Simulation summary

We ran PBEsol+D3(BJ) on cubic Na3Li5O4 (space group P-43m, No. 215) and found that its hole effective mass (harmonic mean over directions) is 1.580 m0.
We ran PBE on monoclinic Lu2Y2N3F3 (space group Pm, No. 6) and found that its hole effective mass (harmonic mean over directions) is 0.913 m0.
When a free-standing 2D crystal of monoclinic MgHgI4 (space group P2_1/m, No. 11) (1 monolayer) is calculated with LDA (remark: doubtful), the hole effective mass (harmonic mean over directions) is 0.901 m0.
We ran r²SCAN on monoclinic In2AlGaO6 (space group Cm, No. 8) (remark: doubtful) and found that its hole effective mass (harmonic mean over directions) is 3.711 m0.
We ran PBE+D3(BJ) on a sheet of SnPtS4 (space group C2/m) (2 layers) and found that its hole effective mass (harmonic mean over directions) is 0.456 m0.
We ran PBEsol on tetragonal LaScTa2O8 (space group I-4, No. 82) and found that its hole effective mass (harmonic mean over directions) is 1.730 m0.
We ran r²SCAN on orthorhombic Cd3Se2S (space group Cmc2_1, No. 36) and found that its hole effective mass (harmonic mean over directions) is 0.330 m0.
When monoclinic AlInGa2P3As (space group Pm, No. 6) is calculated with revPBE+D3(BJ), the hole effective mass (harmonic mean over directions) is 0.205 m0.